We ran rev-vdW-DF2 on solid Sr(C9H10BN6)2 (C9H10BN6 has SMILES c1cnn([BH-](n2cccn2)n2cccn2)c1) (P21/c molecular crystal with 4 formula units in the primitive unit cell) and found that its ρ_calc is 1.469 g/cm3 and its lattice parameter along the unique axis is 14.855 Å. We ran PBEsol on r²SCAN+rVV10 geometries on TiO2 in the rutile structure with Ti partially replaced by Al and Ta (1 and 1, respectively, in 8 formula units) (film orientation: (101), in-plane lattice: clamped to RuO2, space group: P1, configuration: lowest in energy found, axes: ideal rutile cell) (remark: not checked against measurements; for one orientation of the dopants) and found that its mean Ti Born charge Z* parallel to a is 6.21 e, its average Born effective charge of Ti along the b axis is 5.93 e, its mean Born effective charge Z*cc of Ti is 6.93 e, its mean Al Born charge Z* parallel to a is 3.66 e, its average Born effective charge of Al along the b axis is 3.55 e and its mean Born effective charge Z*cc of Al is 4.19 e. When a (111) SrTiO3/SrHfO3 perovskite SL ((m, n) = (1, 1) cation planes, stress σ = 0, SG P21/c, pc axes a ≤ b ≤ c) is calculated with PBEsol on r²SCAN+rVV10 geometries (remark: not checked against measurements), the mean Sr Born charge Z* parallel to a is 2.49 e, the average Born effective charge of Sr along the b axis is 2.55 e, the mean Born effective charge Z*cc of Sr is 2.55 e, the mean Hf Born charge Z* parallel to a is 6.40 e, the average Born effective charge of Hf along the b axis is 6.39 e and the mean Born effective charge Z*cc of Hf is 6.39 e. We ran ωB97M-V without VV10//ωB97X-D3(BJ) on gaseous OsBr3 (name: osmium tribromide) (remark: not checked against measurements) and found that its mean static electronic polarizability ⟨α⟩ is 16.4 Å^3. When a free-standing 0.59 nm thick (001) film of niobium arsenide (NbAs) (space group I41md) (non-symmetric slab, 4 layers of atoms, niobium-terminated upper face decorated with ordered oxygen adatoms (8.3 nm⁻²), at 300 K, current parallel to the more resistive <100> axis in the film plane) is calculated with PBEsol on rescaled r²SCAN geometries (remark: not checked against measurements), the ballistic conductance per unit width G/W is 3.00 G₀/nm, the specific ballistic conductance Gb/A is 0.398 ×10¹⁵ S/m², the conductance per unit cross section relative to bulk in the ballistic limit is 7.33, the σ/σ_bulk (same constant τ) is 5.75 and the G_bal/G_bal,clean along the same crystal direction is 0.753. When *CNH → *CN + *H on the Hf/N-terminated HfN(100) facet is calculated with RPBE//rev-vdW-DF2 (remark: not checked against measurements; the program warned about an electronic state), the ΔE_rxn (species adsorbed separately) is -1.03 eV. When a Cl atom (in Cl3Hf; bonded to Hf, and to Al of the surface; Cl-Hf 2.67 Å, Cl-surface Al 2.30 Å) of the adsorbed product of the step HfCl4 → HfCl3* + Cl* on bare α-Al2O3 (0001) substrate (surface coverage 0.73 nm⁻²) is calculated with r²SCAN ΔSCF on r²SCAN+rVV10 geometries (remark: not checked against measurements; the product may have lower forms), the Cl 2p3/2 core-level shift with respect to Hf-bound Cl in gaseous HfCl4 is -1.94 eV, the initial-state Cl 2p3/2 chemical shift referenced to Hf-bonded Cl in the free HfCl4 molecule is -1.10 eV and the final-state relaxation contribution to the Cl 2p3/2 chemical shift from chlorine bonded to hafnium in the free HfCl4 molecule is -0.84 eV. When Ag placed in a single Ti vacancy 4.2 Å below the γ-TiAl(110) surface with Al termination (indices given with respect to the four-atom unit cell) is calculated with BEEF-vdW on rescaled rev-vdW-DF2 geometries (remark: the same calculation in rev-vdW-DF2 missed its lab check on pure metals), the substitutional formation energy E_form (Ag supplied by solid silver, Ti removed to solid titanium) is 0.98 eV. When the formation of the RuOF2⁺/O⁻ ion pair in electron collisions with free RuO2F2 molecules is calculated with B2GP-PLYP-D3(BJ)//ωB97X-D3(BJ) (remark: not checked against measurements; a ground state's spin is unsure), the reaction threshold energy from thermochemistry at 0 K is 13.44 eV. We ran r²SCAN+rVV10 with PBEsol's Born charges and ε∞ on the 4-formula-unit SrTiO3 perovskite supercell with 3 Ba substituted for Sr (lowest arrangement found, (111) film at +2% biaxial strain, space group Pm, pseudocubic axes a ≤ b ≤ c, single domain at 0 K and fixed strain) (remark: this method missed its lab check; for one orientation of the dopants; the cell is polar, so this may be a frozen ferroelectric's response; r2SCAN+rVV10 missed a lab check of how strain shifts anatase's soft mode; omits the quantum motion that keeps real SrTiO3 non-polar) and found that its field-induced polarization perpendicular to the film at 1 MV/cm, for the softer field polarity is 3.65 μC/cm2 and its energy stored per unit volume at a through-thickness field of 1 MV/cm of the softer polarity is 1.82 J/cm³. When SrPd5 (space group P6/mmm) is calculated with RPBE + Boltzmann transport (remark: the same calculation in r2SCAN missed its lab check), the ρa(295 K), phonon-limited is 24.0 uOhm cm, the electron-phonon resistivity at 295 K along [001] is 18.5 uOhm cm and the average electrical resistivity over crystal directions at 295 K, phonon scattering only is 21.8 uOhm cm. We ran r²SCAN-D4//PBE0-D3(BJ) on the gas-phase reaction [In(OEt)3]2 → 2 In(OEt)3 (remark: not checked against measurements) and found that its dissociation enthalpy ΔH at 298 K is 224.9 kJ/mol. When the 0.5 point of the 1/3[1-100] slip path on (0001) in random hcp Ru0.5Re0.5 (no solute enrichment or depletion) is calculated with DFT-r2SCAN (remark: rough), the excess volume of the fault per unit area is 0.08 Å. When an O vacancy near the interface of amorphous ZrO2 on amorphous Al2O3 (0.9 Å into the amorphous Al2O3 from interface 1, total charge +1, reaction: H in the O vacancy → the vacancy + H on a nearby anion) is calculated with r²SCAN + harmonic transition-state theory (remark: one path at one site in one model; only H's modes are counted; no tunnelling; not checked against measurements), the ratio of forward rate constants for H and D, kf(H)/kf(D), at 125 °C is 1.5 and the ratio of forward rate constants for H and D, kf(H)/kf(D), at 400 °C is 1.4. We ran DFT-HSE06 on Hf0.5Zr0.5O2:Al,Sc (P21/c monoclinic), Al on 6.25% and Sc on 6.25% of cation sites, compensating vacancies on 3.12% of O sites (zero stress, one Hf14Zr14Al2Sc2O62 special quasirandom structure (SQS)) (remark: not checked against measurements) and found that its computed band-gap energy (counting any defect levels) is 5.30 eV. When the reaction Hf* + 4 Cl* + 2 H2(g) → Hf vacancy + HfH2Cl2(g) + 2 HCl(g) at a top Hf atom (originally bonded to 4 O and 3 Cl) on chlorinated monoclinic HfO2(-111), with 9.2 Cl per nm² (1.31 nm² cell) is calculated with r²SCAN+rVV10 (remark: this method missed its lab check on which materials etch; includes the strain of a crowded layer; may include a rearrangement of the surface), the net reaction energy per atom removed is 5.75 eV.